crystal	case	method	remark	result
formation of rearranged CF3CHOH⁻ and neutral H by DEA to CF3CH2OH in the gas phase	parent molecule: 2,2,2-trifluoroethanol	r2SCAN-D4//ωB97X-D3(BJ)	not checked against measurements	0 K thermochemical limit for the reaction 1.57 eV
zinc-blende GeSi	Mg replacing Ge (Mg_Ge), modeled as ordered, q = -2 defects at 1E20/cm³, no phonon scattering by electrons or holes	r2SCAN + T-matrix and Boltzmann transport	this method missed its lab check on dopants that give free carriers; the change in the bonds probably reaches beyond the atoms calculated; the real, disordered material conducts heat much less well	lattice thermal conductivity κL at 300 K for a boundary mean free path of 20 nm 7.78 W/(m·K); lattice thermal conductivity κL at 300 K for a boundary mean free path of 100 nm 16.1 W/(m·K); lattice thermal conductivity κL at 300 K for a boundary mean free path of 1000 nm 29.8 W/(m·K)
bare NiSi(010), in the setting Pnma, whose b is the shortest axis	C atom (bonded to 3 H and Si) of intact adsorbed SiMeCl3, coverage 0.89 per nm²	PBEsol ΔSCF on r2SCAN+rVV10 geometries	not checked against measurements; the thin slab distorts; the surface is metastable, as it has a lower form; at best metastable, as a reacted form is lower	core-level C 1s binding-energy shift (relative to C bonded to 3 H and Si in gaseous SiMeCl3, after adding the adsorbate-free surface's work function) -1.79 eV
am-InGaZnO4 with a surface OH concentration of 6.9 per nm²	surface O atom (bonded to H and 2 Zn, and to Ga of the adsorbate; donating an H bond to Cl; 0.8 Å below the adsorbate-free surface's top heavy atom) beside reacted GaCl3 (split into Cl2Ga (on O) and Cl (on Zn)), adsorbate coverage of 0.86 per nm²	r2SCAN+rVV10	one small patch, and a learned potential made the glass; the surface is metastable, as it has a lower form; other products may be lower	O–H bond length 1.00 angstrom; smallest bond length d(O–Zn) 2.04 angstrom; O-Zn bond length (max) 2.10 angstrom; substrate–adsorbate bond distance d(O–Ga) 1.90 angstrom; H···Cl distance as donor D in D–H···Cl 1.94 angstrom
amorphous SiO2 surface model (OH coverage = 4.1 nm⁻²)	band of the Si-O stretch of OH bonded to Si (mixed with the motion of the slab's own bonds; the lower in wavenumber of 2 such; one mode per cell) at the reacting site after the step O-H* + Hf(NEtMe)4 → O-Hf(NEtMe)3* + HNEtMe, simulation cell of 1.5 nm²	rev-vdW-DF2	one small patch, and a learned potential made the glass; the product may have lower forms	mean internuclear distance r of the bonds taking part in the stretch 1.639 angstrom
breakup of the free negative ion BaS⁻ into atomic barium and S⁻	-	ωB97M-V//ωB97X-D3(BJ)	not checked against measurements	ΔE of dissociation at 0 K 2.97 eV
fcc iridium (111) junction with a 4-atomic-plane hcp rhenium (0001) liner	bottom electrode first and aligned with the top one, up to 1% strain, close-packed rows parallel	PBEsol	the same calculation in r2SCAN missed its lab check; an idealized interface	Re/upper Ir interface work of adhesion 6.46 J/m^2
CH3Cl* → CH3* + Cl* on Ru/Si-terminated RuSi(110) with the CsCl structure	-	RPBE//rev-vdW-DF2	-	apparent activation barrier, referenced to the gas-phase reactant 1.40 eV
wurtzite GaN with Zn on 16.7% of the cation sites and Ge on 16.7% of the cation sites	stress-free, one quasi-random Ga32Zn8Ge8N48 cell	r²SCAN	not checked against measurements	stiffened longitudinal acoustic velocity along c 7.92 km/s
F_O in amorphous In-Ga-Zn-O (In:Ga:Zn = 10:1:1)	threefold O site in the pristine host with Ga at 1.87 Å and In at 2.19 and 2.31 Å, EF = EC, ½F2 and ½O2 as references	HSE06 (relaxed in HSE06)	a learned potential made the glass; not checked against measurements; one site in one model	charged-state formation energy (q = +1) -1.34 eV
Ru(0001) B step with a triangular microfacet, Cu at every third edge position and a single Ru adatom at it	-	transition-state theory on r2SCAN+rVV10 with PBEsol's prefactor	this method missed its lab check on barriers; the program warned about an electronic state; functionals disagree on its spin; the slab's magnetism may be an artefact; the added element's arrangement is assumed	jump rate per path parallel to the step at its foot, 25 °C 0.034 s⁻¹; jump rate per path parallel to the step at its foot, 100 °C 18 s⁻¹; jump rate per path parallel to the step at its foot, 250 °C 24000 s⁻¹; jump rate per path parallel to the step at its foot, 400 °C 1.3e+06 s⁻¹
bare Rh(111)	surface Rh atom (bonded to 9 Rh, and to N of the adsorbate; 0.1 Å above the adsorbate-free surface's top heavy atom; one of 3 alike) beside intact adsorbed benzotriazole, coverage 1.01 per nm²	r2SCAN on r2SCAN+rVV10 geometries	-	Q_Bader of Rh (ground state) 0.07 e; final-state Bader charge of Rh, including the core-hole charge -0.05 e; CLS_max − CLS_min for Rh 3d5/2 over like atoms (initial state) 0.20 eV